Relaxed structures from a DFT study of Zn on B's site beside an adatom of H in free-standing monolayer h-BN

They can include metastable forms and reference structures, such as a clean host or a free molecule. Learned potentials proposed many of the starting structures, and made any amorphous part.

A slab (B80HN81Zn), relaxed in HSE06:
163
Lattice="22.4557 0 0 -11.2278 19.4472 0 0 0 16" pbc="T T F"
H -10.669 19.13 6.974
B 4.989 8.647 7.243
N 2.49 10.088 7.237
N 4.986 10.086 7.221
N 7.483 10.083 7.247
B 3.738 10.806 7.223
B 6.234 10.803 7.228
N 3.736 12.247 7.226
N 6.231 12.242 7.23
B 4.983 12.966 7.237
N 4.991 5.768 7.331
N 7.487 5.764 7.338
B 3.744 6.492 7.307
B 6.239 6.485 7.307
B 8.735 6.483 7.333
N 1.243 7.931 7.299
N 3.741 7.93 7.257
N 6.237 7.925 7.263
N 8.734 7.922 7.3
B -0.006 8.648 7.318
B 2.491 8.648 7.259
B 7.485 8.643 7.267
B 9.981 8.641 7.318
N -0.006 10.088 7.29
N 9.98 10.081 7.308
B -1.253 10.807 7.32
B 1.242 10.807 7.259
B 8.731 10.802 7.277
B 11.227 10.8 7.347
N -1.253 12.248 7.322
N 1.241 12.248 7.263
N 8.728 12.241 7.289
B -0.006 12.968 7.301
B 2.489 12.968 7.253
B 7.477 12.959 7.269
N -0.006 14.408 7.323
N 2.488 14.408 7.281
N 4.981 14.405 7.272
N 7.471 14.395 7.309
B 1.242 15.129 7.318
B 3.735 15.128 7.301
B 6.227 15.125 7.33
B 9.982 0.003 7.435
B 12.477 0.002 7.435
N 9.983 1.443 7.436
B 8.736 2.164 7.435
B 11.233 2.162 7.44
N 6.24 3.607 7.421
N 8.735 3.604 7.405
N 11.232 3.602 7.429
B 4.992 4.329 7.409
B 7.488 4.325 7.386
B 9.984 4.322 7.4
B 12.482 4.32 7.448
N 2.497 5.78 7.352
N 9.983 5.762 7.369
N 12.479 5.76 7.423
B 1.243 6.492 7.365
B 11.232 6.48 7.38
B 13.728 6.478 7.439
N -3.745 7.923 7.429
N -1.252 7.929 7.374
N 11.229 7.921 7.355
N 13.725 7.919 7.408
N 16.219 7.918 7.441
B -2.5 8.645 7.384
B 12.477 8.639 7.375
B 14.972 8.638 7.416
B 17.465 8.64 7.422
N -4.993 10.082 7.398
N -2.5 10.086 7.354
N 12.475 10.08 7.369
N 14.969 10.08 7.405
B -3.747 10.804 7.377
B 13.722 10.8 7.397
B 16.216 10.8 7.408
N -6.24 12.242 7.425
N -3.747 12.246 7.384
N 11.225 12.241 7.374
N 13.72 12.242 7.424
B -4.994 12.964 7.421
B -2.5 12.967 7.363
B 9.975 12.96 7.362
B 12.47 12.96 7.427
N -2.5 14.408 7.385
N 9.971 14.397 7.437
B -3.746 15.127 7.434
B -1.252 15.128 7.368
B 8.713 15.11 7.417
N -1.252 16.569 7.396
N 1.242 16.569 7.356
N 3.735 16.568 7.36
N 6.222 16.562 7.431
B -2.496 17.289 7.438
B -0.003 17.289 7.389
B 2.49 17.289 7.381
B 4.981 17.288 7.435
N 0 18.729 7.417
N 2.494 18.729 7.432
B 7.49 0.005 7.485
B 14.97 0 7.499
N 4.99 1.449 7.536
N 7.486 1.445 7.465
N 12.48 1.442 7.457
N 14.979 1.44 7.546
B 6.239 2.168 7.473
B 13.732 2.16 7.5
N 3.746 3.614 7.487
N 13.729 3.6 7.497
B 2.499 4.347 7.464
B 14.979 4.317 7.534
N -2.497 5.767 7.535
N -0.004 5.778 7.464
N 14.975 5.758 7.491
N 17.47 5.754 7.545
B -3.743 6.481 7.502
B -1.253 6.489 7.456
B 16.224 6.475 7.491
B 14.968 12.958 7.452
N -7.486 14.398 7.505
N -4.994 14.406 7.452
N 12.468 14.402 7.493
B -6.24 15.123 7.498
B 11.213 15.119 7.532
B 13.721 15.108 7.541
N -6.241 16.568 7.531
N -3.746 16.569 7.463
B -4.99 17.289 7.512
N -9.913 18.69 7.483
N -4.985 18.731 7.532
N -2.494 18.73 7.453
N 4.985 18.726 7.52
B 2.534 0.031 7.596
B 5.005 0.01 7.572
B 3.741 2.177 7.576
B 16.233 2.156 7.637
N 16.225 3.597 7.616
N 1.26 3.651 7.609
B -0.003 4.346 7.629
B 17.477 4.311 7.639
N -8.732 16.55 7.594
N 8.696 16.531 7.567
B 12.468 17.238 7.578
B -7.484 17.286 7.573
B 7.462 17.277 7.595
N -7.47 18.734 7.612
N 17.478 1.436 7.749
N 2.489 1.463 7.714
B -2.494 4.33 7.688
N 11.205 16.559 7.678
B 6.23 19.442 7.673
N -1.249 3.631 7.789
N 18.723 3.592 7.755
N 7.458 18.713 7.764
B 18.742 2.143 7.882
B 1.257 2.253 7.941
B 9.905 17.23 7.905
N 19.984 1.425 8.137
B 8.691 19.388 8.143
B -1.22 2.224 8.16
N 9.79 18.527 8.445
N 0.073 1.702 8.471
Zn -11.17 19.406 9.026

A slab (B80HN81Zn, charge -1, net moment 1 μB), relaxed in HSE06:
163
Lattice="22.4557 0 0 -11.2278 19.4472 0 0 0 16" pbc="T T F"
N -2.495 10.092 6.148
N 0 10.094 6.139
B -1.248 10.812 6.144
B 1.248 10.812 6.145
N -3.742 7.929 6.204
N -1.248 7.935 6.188
N 1.248 7.935 6.19
N 3.742 7.929 6.208
N 6.235 7.922 6.228
N 8.731 7.919 6.238
N 11.228 7.918 6.24
N 13.725 7.919 6.235
N 16.221 7.922 6.224
B -4.988 8.645 6.197
B -2.494 8.649 6.176
B 2.494 8.649 6.178
B 4.988 8.645 6.201
B 7.482 8.64 6.219
B 9.979 8.639 6.229
B 12.477 8.639 6.228
B 14.974 8.64 6.216
B 0 8.651 6.168
N -4.989 10.086 6.172
N 2.495 10.092 6.15
N 4.989 10.087 6.175
N 7.483 10.081 6.2
N 9.979 10.079 6.216
N 12.476 10.079 6.214
N 14.972 10.081 6.197
B -6.236 10.805 6.188
B -3.743 10.81 6.161
B 3.743 10.81 6.164
B 6.236 10.805 6.191
B 8.731 10.802 6.215
B 11.228 10.801 6.225
B 13.724 10.802 6.212
N -6.236 12.244 6.202
N 6.236 12.245 6.205
N 8.731 12.239 6.237
N 13.725 12.239 6.234
N -3.743 12.251 6.173
N -1.248 12.253 6.155
N 1.248 12.254 6.156
N 3.743 12.251 6.175
B -7.484 12.964 6.243
B -4.991 12.971 6.207
B -2.496 12.973 6.18
B 0 12.973 6.17
B 2.496 12.973 6.181
B 4.992 12.971 6.209
B 7.485 12.964 6.245
N -2.496 14.413 6.218
N 0 14.413 6.206
N 2.496 14.413 6.219
B -1.249 15.133 6.234
B 1.249 15.133 6.234
N 11.228 3.6 6.343
B 9.977 4.318 6.333
B 12.479 4.318 6.332
N -2.494 5.775 6.318
N 0 5.784 6.329
N 2.494 5.775 6.321
N 4.985 5.763 6.325
N 7.481 5.76 6.31
N 9.979 5.759 6.295
N 12.477 5.759 6.294
N 14.974 5.76 6.306
N 17.47 5.763 6.321
B -3.738 6.486 6.278
B -1.246 6.491 6.274
B 1.246 6.491 6.275
B 3.738 6.486 6.281
B 6.23 6.479 6.285
B 8.728 6.478 6.279
B 11.228 6.478 6.275
B 13.727 6.478 6.277
B 16.225 6.479 6.282
N 11.228 12.237 6.252
B 9.98 12.961 6.279
B 12.476 12.961 6.278
N -7.482 14.399 6.3
N -4.991 14.41 6.251
N 4.991 14.41 6.254
N 7.482 14.4 6.302
B -6.242 15.132 6.312
B -3.746 15.133 6.261
B 3.746 15.133 6.262
B 6.242 15.132 6.315
N -3.747 16.571 6.315
N -1.249 16.572 6.28
N 1.249 16.572 6.28
N 3.747 16.572 6.316
B -2.5 17.291 6.319
B 0 17.291 6.299
B 2.5 17.291 6.319
N 0 18.731 6.335
B 7.473 0.002 6.408
B 9.976 0.002 6.355
B 12.479 0.002 6.355
B 14.982 0.002 6.407
N 7.475 1.442 6.422
N 9.977 1.442 6.368
N 12.479 1.442 6.367
N 14.98 1.442 6.42
B 8.723 2.159 6.385
B 11.228 2.159 6.36
B 13.732 2.159 6.383
N 6.23 3.602 6.426
N 8.728 3.601 6.363
N 13.727 3.601 6.361
N 16.226 3.602 6.423
B 4.975 4.319 6.425
B 7.475 4.318 6.366
B 14.98 4.318 6.363
B 17.48 4.319 6.421
N 9.978 14.392 6.357
N 12.477 14.392 6.356
B 8.732 15.118 6.386
B 11.228 15.117 6.432
B 13.724 15.118 6.384
N -6.242 16.569 6.388
N 6.243 16.57 6.389
B -4.999 17.292 6.382
B 5 17.292 6.382
N -5 18.73 6.438
N -2.5 18.731 6.36
N 2.5 18.731 6.359
N 5 18.731 6.438
B 4.97 0.003 6.532
B 17.485 0.003 6.531
N 17.482 1.445 6.55
B 6.217 2.159 6.467
B 16.238 2.16 6.465
N 3.734 3.608 6.527
N 18.721 3.608 6.522
B -2.485 4.333 6.469
B 0 4.344 6.511
B 2.485 4.333 6.473
N -8.726 16.543 6.503
N 8.726 16.543 6.505
B -7.497 17.291 6.5
B 7.497 17.292 6.501
N 4.973 1.445 6.553
B 3.708 2.16 6.646
B 18.747 2.161 6.642
N -1.249 3.641 6.591
N 1.249 3.641 6.594
N 11.228 16.534 6.591
N -7.498 18.731 6.592
N 7.498 18.731 6.591
B 9.979 17.261 6.681
B 12.477 17.261 6.682
B 2.463 0.007 6.799
B 19.992 0.009 6.795
N 19.983 1.46 6.848
N 2.473 1.459 6.852
B -1.207 2.224 6.969
B 1.206 2.224 6.971
N -9.916 18.635 6.962
N 9.915 18.635 6.958
N -0.001 1.663 7.397
Zn 11.227 19.397 8.35
H 11.22 19.002 9.861

A slab (B80HN81Zn, charge -1, net moment 1 μB), relaxed in HSE06:
163
Lattice="22.4557 0 0 -11.2278 19.4472 0 0 0 16" pbc="T T F"
N 3.742 7.927 6.918
N 6.238 7.923 6.929
B 2.492 8.644 6.918
B 4.989 8.644 6.91
B 7.485 8.643 6.942
N -0.002 10.086 6.941
N 2.493 10.086 6.897
N 4.989 10.085 6.894
N 7.485 10.083 6.932
B 1.245 10.805 6.916
B 3.741 10.805 6.893
B 6.236 10.805 6.913
N 1.245 12.246 6.918
N 3.739 12.245 6.899
N 6.234 12.243 6.922
B -0.002 12.966 6.949
B 2.493 12.966 6.917
B 4.988 12.967 6.921
N 2.492 14.406 6.943
H -10.788 19.193 6.909
N 6.238 3.603 7.046
N 8.735 3.601 7.039
B 4.984 4.32 7.044
B 7.483 4.32 7.023
B 9.982 4.32 7.045
N 2.496 5.773 7.003
N 4.99 5.764 6.981
N 7.486 5.762 6.989
N 9.983 5.761 7.025
B 1.244 6.484 7.012
B 3.74 6.484 6.963
B 6.236 6.481 6.964
B 8.733 6.481 6.994
B 11.231 6.48 7.044
N -1.249 7.927 7.019
N 1.246 7.928 6.951
N 8.734 7.922 6.972
N 11.23 7.921 7.028
B -2.495 8.642 7.032
B -0.002 8.643 6.968
B 9.982 8.643 6.997
B 12.478 8.642 7.049
N -2.496 10.085 7.003
N 9.981 10.083 6.995
N 12.476 10.082 7.046
B -3.743 10.803 7.027
B -1.249 10.804 6.969
B 8.733 10.806 6.969
B 11.228 10.806 7.03
N -3.743 12.244 7.025
N -1.249 12.246 6.967
N 8.731 12.243 6.989
B -2.496 12.965 7.002
B 7.482 12.966 6.97
N -2.495 14.405 7.014
N -0.002 14.406 6.967
N 4.985 14.404 6.956
N 7.477 14.399 7.011
B -3.744 15.126 7.049
B -1.249 15.126 7.001
B 1.246 15.127 6.969
B 3.741 15.127 6.971
B 6.235 15.128 7.018
N -1.247 16.566 7.022
N 1.246 16.566 7.002
N 3.739 16.566 7.022
B 0 17.287 7.024
B 2.496 17.287 7.033
N -9.914 18.688 6.981
N 0.002 18.727 7.049
B 2.501 0.011 7.141
B 4.991 0.001 7.131
B 7.486 0 7.08
B 9.982 0 7.058
B 12.479 -0.001 7.074
N 4.989 1.443 7.115
N 7.486 1.441 7.069
N 9.983 1.441 7.062
N 12.48 1.44 7.096
B 6.231 2.16 7.076
B 8.732 2.16 7.056
B 11.232 2.159 7.077
B 13.733 2.157 7.14
N 3.743 3.607 7.111
N 11.231 3.6 7.073
N 13.728 3.599 7.142
B 2.491 4.33 7.1
B 12.481 4.318 7.098
N -0.001 5.772 7.094
N 12.479 5.76 7.082
N 14.975 5.759 7.143
B -3.738 6.478 7.141
B -1.248 6.482 7.09
B 13.729 6.479 7.1
B 16.226 6.476 7.142
N -3.742 7.923 7.078
N 13.725 7.92 7.077
N 16.221 7.919 7.099
B -4.988 8.64 7.077
B 14.974 8.64 7.081
N -4.989 10.082 7.053
N 14.972 10.082 7.068
B -6.237 10.803 7.063
B 13.723 10.805 7.064
N -6.236 12.242 7.067
N 11.227 12.243 7.054
N 13.723 12.243 7.077
B -7.485 12.964 7.087
B -4.991 12.965 7.054
B 9.979 12.97 7.053
B 12.473 12.97 7.084
N -7.482 14.4 7.111
N -4.989 14.404 7.067
N 9.975 14.402 7.12
N 12.472 14.405 7.123
B -8.733 15.124 7.137
B -6.239 15.126 7.096
B 8.724 15.125 7.108
N -8.728 16.555 7.148
N -6.235 16.564 7.105
N -3.741 16.565 7.064
N 6.228 16.562 7.1
B -7.488 17.288 7.128
B -4.991 17.287 7.094
B -2.495 17.287 7.05
B 4.99 17.287 7.094
B 12.469 17.276 7.144
N -7.473 18.728 7.144
N -4.984 18.727 7.105
N -2.492 18.727 7.061
N 2.496 18.727 7.078
B 3.748 19.445 7.141
N 14.977 1.439 7.182
B 3.727 2.16 7.169
N 1.256 3.632 7.22
N 16.224 3.598 7.246
B -0.001 4.328 7.231
B 14.981 4.316 7.177
N -2.494 5.765 7.161
N 17.471 5.757 7.182
B 11.22 15.14 7.177
N 8.71 16.544 7.228
B 7.479 17.284 7.237
N 4.988 18.725 7.164
N 2.488 1.451 7.278
B 16.235 2.153 7.263
B -2.486 4.319 7.29
B 17.481 4.31 7.262
N 11.215 16.567 7.284
B 6.244 19.441 7.293
N 17.475 1.436 7.356
N -1.247 3.618 7.358
N 18.722 3.595 7.355
N 7.471 18.718 7.363
B 18.745 2.142 7.469
B 1.233 2.199 7.493
B 9.94 17.28 7.499
N 19.975 1.432 7.68
B -1.205 2.183 7.676
B 8.735 19.4 7.679
N 0.05 1.593 7.93
N 9.873 18.609 7.934
Zn -0.003 0.004 9.107

A slab (B80HN81Zn, charge -2), relaxed in HSE06:
163
Lattice="22.4557 0 0 -11.2278 19.4472 0 0 0 16" pbc="T T F"
N 1.245 7.928 6.849
N 3.742 7.927 6.827
N 6.237 7.924 6.838
B -0.003 8.643 6.85
B 2.492 8.643 6.817
B 4.988 8.644 6.818
B 7.484 8.644 6.847
N -0.002 10.086 6.809
N 2.493 10.086 6.784
N 4.988 10.085 6.795
N 7.484 10.084 6.838
B -1.249 10.804 6.823
B 1.245 10.805 6.788
B 3.74 10.805 6.785
B 6.236 10.806 6.818
N -1.249 12.246 6.812
N 1.245 12.246 6.781
N 3.739 12.245 6.784
N 6.234 12.243 6.827
B -2.497 12.966 6.841
B -0.002 12.966 6.8
B 2.493 12.966 6.789
B 4.988 12.967 6.818
N -2.496 14.405 6.85
N -0.002 14.406 6.812
N 2.492 14.406 6.81
B -1.249 15.126 6.841
B 1.246 15.127 6.824
B 7.483 -0.001 6.95
B 9.981 -0.001 6.915
B 12.479 -0.001 6.933
N 9.982 1.44 6.927
B 8.73 2.159 6.935
B 11.231 2.158 6.943
N 8.733 3.601 6.925
N 11.23 3.6 6.944
B 7.481 4.319 6.924
B 9.981 4.319 6.926
N 2.496 5.773 6.928
N 4.989 5.764 6.901
N 7.485 5.762 6.893
N 9.982 5.761 6.912
B 1.243 6.483 6.924
B 3.738 6.483 6.883
B 6.233 6.481 6.876
B 8.732 6.481 6.891
B 11.23 6.481 6.925
N -3.742 7.923 6.939
N -1.249 7.927 6.897
N 8.733 7.923 6.872
N 11.229 7.922 6.912
N 13.725 7.921 6.944
B -4.987 8.641 6.932
B -2.495 8.642 6.896
B 9.981 8.645 6.891
B 12.477 8.644 6.926
B 14.974 8.641 6.942
N -4.99 10.083 6.9
N -2.496 10.085 6.854
N 9.98 10.084 6.893
N 12.476 10.083 6.925
N 14.971 10.082 6.927
B -6.237 10.804 6.914
B -3.743 10.804 6.872
B 8.732 10.808 6.876
B 11.228 10.809 6.924
B 13.723 10.807 6.934
N -6.237 12.243 6.915
N -3.743 12.244 6.863
N 8.73 12.244 6.902
N 13.722 12.244 6.95
B -7.486 12.967 6.949
B -4.991 12.966 6.897
B 7.482 12.968 6.884
N -4.989 14.404 6.909
N 4.985 14.404 6.85
N 7.476 14.399 6.929
B -3.745 15.127 6.889
B 3.741 15.128 6.851
B 6.235 15.129 6.925
N -3.741 16.565 6.909
N -1.248 16.566 6.864
N 1.246 16.566 6.855
N 3.738 16.565 6.898
B -2.497 17.286 6.897
B 0 17.287 6.873
B 2.496 17.287 6.897
N -9.919 18.691 6.932
N -2.493 18.727 6.916
N 0.001 18.727 6.901
N 2.495 18.726 6.941
B 4.988 0 7.026
N 4.988 1.443 7.024
N 7.485 1.441 6.95
N 12.479 1.44 6.957
B 6.227 2.158 6.977
B 13.733 2.157 7.006
N 3.742 3.607 7.043
N 6.237 3.602 6.955
N 13.727 3.599 7.008
B 2.488 4.327 7.036
B 4.981 4.318 6.966
B 12.481 4.318 6.968
B 14.981 4.315 7.045
N -2.495 5.766 7.046
N -0.002 5.773 7.003
N 12.478 5.76 6.954
N 14.974 5.759 7.008
N 17.47 5.758 7.05
B -3.737 6.478 7.012
B -1.248 6.481 6.982
B 13.729 6.479 6.968
B 16.226 6.476 7.005
N 16.22 7.92 6.956
N 11.226 12.244 6.955
B 9.978 12.974 6.967
B 12.472 12.975 6.977
N -7.482 14.401 6.977
N 9.975 14.402 7.043
N 12.472 14.406 7.024
B -8.734 15.127 7.026
B -6.24 15.128 6.955
B 8.725 15.129 7.037
N -8.727 16.555 7.047
N -6.235 16.564 6.972
N 6.227 16.562 7.004
B -7.491 17.29 7.019
B -4.993 17.287 6.955
B 4.991 17.287 6.983
N -7.473 18.728 7.047
N -4.985 18.726 6.977
N 4.987 18.725 7.047
H -10.798 19.199 6.966
B 3.749 19.444 7.014
B 2.493 0.008 7.079
N 14.976 1.439 7.051
B 3.721 2.157 7.1
B 16.236 2.152 7.136
N 16.223 3.598 7.116
B 17.482 4.31 7.136
B 11.221 15.146 7.1
B 12.468 17.284 7.079
N 2.488 1.45 7.216
N 17.473 1.437 7.237
N 1.254 3.631 7.158
N 18.72 3.597 7.236
B -2.485 4.318 7.183
B -0.001 4.325 7.151
N 8.71 16.545 7.159
N 11.216 16.568 7.217
B 7.481 17.285 7.153
B 6.246 19.44 7.184
N -1.248 3.619 7.264
N 7.47 18.719 7.265
B 18.746 2.142 7.356
B 1.223 2.188 7.423
B 9.944 17.294 7.424
N 19.97 1.435 7.569
B -1.203 2.175 7.576
B 8.742 19.401 7.576
N 0.039 1.576 7.835
N 9.883 18.625 7.835
Zn 22.364 0.053 9.219

A slab (B80HN81Zn, charge +1, net moment 1 μB), relaxed in rev-vdW-DF2:
163
Lattice="22.5838 0 0 -11.2919 19.5581 0 0 0 16" pbc="T T F"
H -10.718 19.229 6.954
N 3.764 7.973 7.234
N 6.274 7.969 7.238
B 2.508 8.696 7.235
B 5.02 8.695 7.217
B 7.53 8.691 7.246
N 2.507 10.144 7.209
N 5.017 10.142 7.196
N 7.528 10.14 7.232
B 1.252 10.868 7.231
B 3.762 10.866 7.198
B 6.271 10.863 7.211
N 1.251 12.316 7.233
N 3.76 12.315 7.204
N 6.269 12.311 7.223
B 2.506 13.04 7.228
B 5.015 13.038 7.226
N 2.513 5.81 7.34
N 5.021 5.799 7.307
N 7.531 5.796 7.311
N 10.04 5.794 7.348
B 3.769 6.528 7.287
B 6.276 6.522 7.281
B 8.786 6.52 7.31
N 1.252 7.973 7.283
N 8.784 7.967 7.281
N 11.294 7.966 7.343
B -0.002 8.695 7.301
B 10.038 8.689 7.305
N -2.512 10.142 7.338
N -0.003 10.143 7.267
N 10.038 10.138 7.301
B -1.259 10.867 7.297
B 8.782 10.862 7.27
B 11.292 10.86 7.345
N -1.258 12.316 7.296
N 8.78 12.31 7.292
B -2.512 13.04 7.341
B -0.002 13.04 7.271
B 7.523 13.031 7.273
N -0.003 14.489 7.295
N 2.506 14.49 7.261
N 5.013 14.487 7.271
N 7.517 14.477 7.324
B -1.257 15.213 7.341
B 1.252 15.215 7.294
B 3.76 15.213 7.292
B 6.265 15.207 7.34
N 1.252 16.663 7.335
B 10.04 0.002 7.412
B 12.548 0.003 7.417
N 12.551 1.45 7.44
N 7.53 1.452 7.44
N 10.041 1.451 7.413
B 6.278 2.18 7.446
B 8.787 2.177 7.41
B 11.297 2.174 7.42
N 6.276 3.626 7.393
N 8.786 3.623 7.379
N 11.296 3.622 7.41
B 7.533 4.349 7.358
B 10.041 4.346 7.377
B 12.551 4.346 7.433
B 5.024 4.354 7.383
N 12.55 5.793 7.41
B 1.255 6.529 7.354
B 11.296 6.517 7.365
B 13.804 6.515 7.43
N -3.765 7.967 7.425
N -1.258 7.971 7.365
N 13.803 7.964 7.404
N 16.312 7.963 7.437
B -2.513 8.695 7.374
B 12.548 8.689 7.369
B 15.058 8.688 7.413
B 17.564 8.69 7.416
N -5.019 10.139 7.391
N 12.547 10.137 7.368
N 15.056 10.137 7.404
B -3.766 10.865 7.364
B 13.8 10.86 7.398
B 16.31 10.862 7.405
N -6.274 12.311 7.422
N -3.766 12.315 7.368
N 11.29 12.31 7.377
N 13.799 12.31 7.427
B -5.02 13.037 7.411
B 10.033 13.03 7.366
B 12.543 13.032 7.431
N -5.02 14.487 7.442
N -2.512 14.489 7.362
N 10.03 14.478 7.446
B -3.764 15.212 7.417
B 8.766 15.192 7.434
N -3.764 16.662 7.446
N -1.256 16.662 7.37
N 3.76 16.662 7.356
N 6.262 16.656 7.449
B -2.508 17.387 7.416
B 0 17.387 7.365
B 2.505 17.387 7.369
B 5.01 17.387 7.442
N -2.506 18.836 7.43
N 0.001 18.836 7.395
N 2.509 18.835 7.422
B 7.536 0.004 7.463
B 15.054 0 7.495
N 15.063 1.449 7.539
N 5.02 1.456 7.514
B 13.806 2.172 7.487
N 3.768 3.633 7.463
N 13.806 3.621 7.485
B 15.062 4.343 7.523
B 2.518 4.371 7.45
N -2.511 5.8 7.535
N -0.002 5.807 7.463
N 15.059 5.791 7.484
N 17.569 5.789 7.54
B -3.765 6.52 7.499
B -1.26 6.526 7.452
B 16.314 6.515 7.486
B 15.057 13.03 7.453
N -7.526 14.479 7.508
N 12.541 14.482 7.499
B -6.272 15.208 7.496
B 11.281 15.201 7.537
B 13.803 15.19 7.549
N -6.273 16.66 7.53
B -5.015 17.386 7.501
N -9.969 18.795 7.499
N -5.01 18.837 7.517
N 5.013 18.833 7.528
B 2.555 0.025 7.593
B 5.038 0.009 7.559
B 3.768 2.188 7.552
B 16.32 2.172 7.628
N 16.316 3.619 7.605
N 1.269 3.667 7.605
B 17.571 4.339 7.63
B 0.001 4.371 7.627
N -8.778 16.642 7.603
N 8.75 16.626 7.591
B 12.548 17.333 7.587
B -7.521 17.381 7.577
B 7.506 17.372 7.614
N -7.509 18.839 7.609
N 17.575 1.445 7.744
N 2.507 1.469 7.69
N 18.827 3.615 7.747
B -2.513 4.36 7.686
N 11.273 16.652 7.679
B 6.26 19.554 7.679
N -1.258 3.651 7.782
N 7.501 18.822 7.773
B 18.84 2.161 7.87
B 1.275 2.256 7.903
B 9.975 17.325 7.892
N 20.093 1.437 8.106
B -1.24 2.235 8.125
B 8.736 19.513 8.119
N 0.065 1.698 8.419
N 9.853 18.651 8.412
Zn -11.233 19.521 9.046

A slab (B80HN81Zn), relaxed in rev-vdW-DF2:
163
Lattice="22.5838 0 0 -11.2919 19.5581 0 0 0 16" pbc="T T F"
H -10.734 19.235 6.954
N 3.763 7.974 7.246
B 5.018 8.695 7.233
N 2.504 10.145 7.244
N 5.016 10.143 7.215
B 3.76 10.868 7.228
B 6.271 10.865 7.232
N 3.758 12.317 7.244
N 6.267 12.312 7.244
N 2.511 5.811 7.349
N 5.02 5.799 7.324
B 3.765 6.528 7.298
B 6.275 6.521 7.308
N 1.25 7.975 7.314
N 6.274 7.969 7.259
N 8.785 7.967 7.331
B 2.505 8.697 7.26
B 7.529 8.692 7.277
N -0.006 10.145 7.335
N 7.527 10.14 7.258
B 1.249 10.869 7.29
B 8.782 10.863 7.305
N 1.249 12.318 7.305
N 8.779 12.311 7.32
B 2.504 13.042 7.29
B 5.013 13.04 7.259
B 7.521 13.033 7.294
N 2.503 14.49 7.336
N 5.01 14.488 7.312
N 7.515 14.478 7.344
N 6.276 3.626 7.441
B 7.532 4.349 7.417
B 5.021 4.353 7.412
N 7.531 5.796 7.358
N 10.041 5.794 7.432
B 1.25 6.528 7.378
B 8.786 6.519 7.37
N -1.259 7.973 7.434
N 11.294 7.965 7.43
B -0.006 8.696 7.357
B 10.039 8.69 7.369
N -2.513 10.144 7.44
N 10.037 10.138 7.355
B -1.259 10.868 7.389
B 11.291 10.861 7.411
N -1.26 12.317 7.398
N 11.289 12.309 7.433
B -0.005 13.042 7.366
B 10.033 13.033 7.405
N -0.005 14.49 7.401
B 1.25 15.215 7.392
B 3.758 15.215 7.357
B 6.264 15.212 7.374
N 1.251 16.663 7.445
N 3.757 16.662 7.435
B 10.041 0.003 7.531
B 12.549 0.001 7.542
N 7.53 1.453 7.523
N 10.041 1.451 7.527
B 6.276 2.18 7.506
B 8.787 2.176 7.504
B 11.298 2.174 7.54
N 3.768 3.634 7.486
N 8.786 3.624 7.462
N 11.297 3.622 7.524
B 10.042 4.347 7.471
B 2.514 4.37 7.463
N -0.003 5.81 7.497
N 12.55 5.793 7.526
B -1.259 6.526 7.513
B 11.296 6.517 7.461
N -3.765 7.968 7.531
N 13.803 7.964 7.519
B -5.019 8.69 7.535
B -2.513 8.694 7.466
B 12.549 8.688 7.466
B 15.058 8.687 7.532
N -5.02 10.14 7.511
N 12.547 10.137 7.455
N 15.056 10.137 7.517
B -3.767 10.866 7.479
B 13.801 10.86 7.495
B 16.31 10.861 7.521
N -6.274 12.311 7.533
N -3.767 12.316 7.486
N 13.799 12.31 7.514
B -5.021 13.037 7.526
B -2.513 13.04 7.455
B 12.542 13.033 7.497
B 15.055 13.031 7.548
N -2.513 14.49 7.481
N 10.029 14.478 7.477
B -3.766 15.213 7.532
B -1.258 15.214 7.459
B 8.764 15.196 7.455
N -1.257 16.663 7.493
N 6.259 16.656 7.493
B -2.509 17.388 7.534
B -0.001 17.387 7.486
B 2.506 17.387 7.47
B 5.011 17.386 7.512
N -9.968 18.794 7.469
N -2.507 18.836 7.543
N 0.001 18.836 7.52
N 2.509 18.835 7.535
B 2.547 0.03 7.603
B 5.033 0.01 7.615
B 7.534 0.005 7.558
B 15.057 0 7.603
N 12.552 1.45 7.568
N 5.02 1.457 7.56
B 3.764 2.189 7.583
B 13.811 2.172 7.616
N 13.807 3.62 7.617
N 1.268 3.671 7.621
B 12.553 4.344 7.555
N -2.51 5.799 7.614
N 15.06 5.79 7.614
B -3.763 6.519 7.6
B 13.806 6.515 7.553
B 16.317 6.512 7.612
N 16.312 7.963 7.561
N -7.528 14.48 7.591
N -5.021 14.488 7.552
N 12.54 14.483 7.551
B -6.275 15.209 7.587
B 11.278 15.204 7.574
B 13.8 15.194 7.607
N -8.781 16.645 7.64
N 8.747 16.625 7.613
N -6.275 16.662 7.606
N -3.766 16.663 7.556
B 12.54 17.337 7.598
B -7.527 17.384 7.624
B -5.017 17.388 7.591
N -7.514 18.84 7.645
N -5.013 18.838 7.599
N 5.015 18.832 7.613
N 15.065 1.448 7.66
N 2.506 1.471 7.716
B 16.326 2.167 7.749
N 16.319 3.617 7.735
B 15.065 4.341 7.656
B 17.578 4.335 7.748
B -0.002 4.37 7.661
N 17.571 5.788 7.658
N 11.271 16.653 7.707
B 7.507 17.375 7.656
N 17.58 1.443 7.848
N 18.833 3.612 7.849
N -1.253 3.651 7.843
B -2.507 4.354 7.764
N 7.504 18.818 7.839
B 6.268 19.552 7.762
B 9.968 17.324 7.945
B 18.852 2.155 7.971
B 1.272 2.264 7.954
N 20.104 1.431 8.209
B -1.221 2.236 8.216
B 8.745 19.498 8.211
N 0.087 1.711 8.502
N 9.855 18.628 8.492
Zn -11.224 19.518 9.046
